{"compound": "reduced-density amorphous InGaZnO4 (ρ = 5.24 g cm⁻³)", "system": "O atom (bonded to 3 In; 3.40 Å from the defect) at interstitial H (charge +1; as a hydroxyl; nearest metals Zn at 2.5 Å, Zn at 2.5 Å, In at 2.8 Å, In at 2.8 Å and Ga at 2.9 Å)", "method": "LAK on r²SCAN geometries", "remark": "such values missed their lab check; a learned potential made the glass; includes a lasting rearrangement of the glass", "quadrupole coupling C_Q of ¹⁷O [MHz]": 3.06}
{"compound": "Zr on W's site beside a vacancy of Se in free-standing monolayer 2H-WSe2", "method": "r²SCAN+rVV10", "remark": "not checked against measurements", "binding energy (positive if they attract) (between neutral defects) [eV]": 0.19}
{"compound": "methylated amorphous SiO2 (a model of SiOCH), with 2.8 Si-CH3 and 1.4 OH per nm², carrying the product of O-H* + Ru(C6H6)(chd) → O-Ru(C6H6)(chd·H)*", "system": "H2 adsorbed, 1.45 nm² cell", "method": "ωB97M-V//r²SCAN+rVV10", "remark": "not checked against measurements; one patch of a glass that a learned potential made; the slab may have a lower form", "molecular adsorption energy (negative if bound) [eV]": -0.09}
{"compound": "Cu", "space_group": "Fm-3m", "system": "midpoint of the slip by 1/6[11-2] on (111), in a short supercell", "method": "PBEsol on r²SCAN geometries", "remark": "not checked against measurements", "generalized stacking fault energy [mJ/m²]": 190}
{"compound": "corundum (aluminum oxide)", "system": "Pt replacing Al, q = +1, defect density 1×10²⁰ cm⁻³, without phonon-carrier scattering, orientational average", "method": "r²SCAN + T-matrix and Boltzmann transport", "remark": "this method missed its lab check on dopants that give free carriers; the defect's scattering is probably a little low", "reduction of the lattice thermal conductivity at 300 K [%]": 35, "added thermal resistivity at 300 K [m K/kW]": 14}
{"compound": "asymmetric 33.6° grain boundary (-2 -13 5)/(-3 -3 2) (Σ33) in bcc Nb", "method": "r²SCAN + Landauer transport", "remark": "this method missed its lab check; a form of nearly equal energy has another resistance", "specific resistance [fΩ m²]": 0.569, "mean electron reflection probability (incident from the (-2 -13 5) grain) [%]": 52.2, "mean electron reflection probability (incident from the (-3 -3 2) grain) [%]": 51.4, "Landauer conductance per area [×10¹⁵ S/m²]": 0.9106}
{"compound": "an adlayer of MoCp on Mo(321)", "system": "1.11 nm² cell", "method": "optB88-vdW//rev-vdW-DF2", "remark": "not checked against measurements; at best metastable in rev-vdW-DF2; lies above a mixture of thinner and denser layers in rev-vdW-DF2", "mean formation energy per adsorbate (5.4 per nm², against Mo(s), CH4(g) and H2(g)) [eV]": 5.76}
{"compound": "Ta2N", "space_group": "P-31m", "system": "F migration by the interstitial mechanism, in the fastest direction, within the (001) plane, under 1 bar of F2, as if the solution stayed dilute and no compound formed", "method": "r²SCAN+rVV10 + harmonic transition-state theory on rescaled r²SCAN geometries and vibrations", "remark": "not checked against measurements; reaching this path from the most stable site may cost more; beyond the dilute limit, so only a formal value", "log10 of the permeability in atoms/(m s) (100 °C)": 11.3, "log10 of the permeability in atoms/(m s) (400 °C)": 14.1}